Computed values

crystal	system	functional	remark	result
Cu2O(100) with 5.6 bridging OH per nm² (a model of copper's native oxide)	tetrakis(tert-butoxo)hafnium adsorbed, 1.43 nm² cell, gas at 10 Pa	transition-state theory on HSE06-D3(BJ)//r2SCAN+rVV10	not checked against measurements; crowded by its periodic images; includes a rearrangement of the surface	log10 of the equilibrium fractional coverage by the intact molecule, ignoring reactions (250 °C) -5.6
a-TiO₂ (4.1 OH/nm²)	bis(ethylcyclopentadienyl)ruthenium adsorbed on a full inhibitor layer of aniline (bound by aniline + OH* → C6H6N* + H2O; 2.7 per nm²), less one molecule per cell,, in-plane cell area 1.46 nm², pressure of the gas 10 Pa	transition-state theory on HSE06-D3(BJ)//r2SCAN+rVV10	not checked against measurements; one patch of a glass that a learned potential made; with estimated vibrations	log10 of the equilibrium fractional coverage by the intact molecule, ignoring reactions (250 °C) -2.9
a-SiO₂ (4.1 OH/nm²)	MoO2Cl2 adsorbed on a full inhibitor layer of 1,3-diisopropylimidazol-2-ylidene (bound by IiPr + H* → C9H17N2*; 0.7 per nm²), in-plane cell area 1.45 nm², pressure of the gas 10 Pa	transition-state theory on optB88-vdW//r2SCAN+rVV10	not checked against measurements; one patch of a glass that a learned potential made; the slab has a lower form; with estimated vibrations	log10 of the equilibrium fractional coverage by the intact molecule, ignoring reactions (400 °C) -2.9
clean TiN(100)	(1-ethyl-1,4-cyclohexadiene)(ethylbenzene)ruthenium adsorbed on a full inhibitor layer of butanethiol (bound by BuSH → C4H9S* + ½ H2; 5.6 per nm²), less one molecule per cell,, in-plane cell area 1.78 nm², pressure of the gas 10 Pa	transition-state theory on optB88-vdW//r2SCAN+rVV10	not checked against measurements; the reference layer relaxed to a lower form; with estimated vibrations	log10 of the equilibrium fractional coverage by the intact molecule, ignoring reactions (250 °C) -7.5